compound & space group & system & functional & remark & result \\
\hline
Ni$_2$Si & No. 62 & Mn impurity, rich limits from the elemental reference phases or the onset of spontaneous vacancy formation, neglecting secondary compound phases & RPBE on r2SCAN geometries & not checked against measurements & equilibrium activation energy of diffusion as an interstitial, from its most stable site (Ni-rich) 4.22 eV; equilibrium activation energy of diffusion as an interstitial, from its most stable site (Si-rich) 4.11 eV \\
TiSi & No. 62 & Ru impurity, rich limits from the elemental reference phases or the onset of spontaneous vacancy formation, neglecting secondary compound phases & PBEsol on r2SCAN geometries & not checked against measurements & equilibrium activation energy of diffusion as an interstitial, from its most stable site (Ti-rich) 4.55 eV; equilibrium activation energy of diffusion as an interstitial, from its most stable site (Si-rich) 4.85 eV \\
NiSi & No. 62 & Os impurity, rich limits from the elemental reference phases or the onset of spontaneous vacancy formation, neglecting secondary compound phases & PBEsol on r2SCAN geometries & not checked against measurements & equilibrium activation energy of diffusion as an interstitial, from its most stable site (Ni-rich) 3.88 eV; equilibrium activation energy of diffusion as an interstitial, from its most stable site (Si-rich) 5.06 eV \\
Mo2C & Pbcn & dissolved Be, rich limits set by the pure elements or spontaneous vacancies, ignoring other compounds & optB86b-vdW on r2SCAN geometries & not checked against measurements & equilibrium activation energy of diffusion as an interstitial, from its most stable site (Mo-rich) 2.32 eV; equilibrium activation energy of diffusion as an interstitial, from its most stable site (C-rich) 2.60 eV \\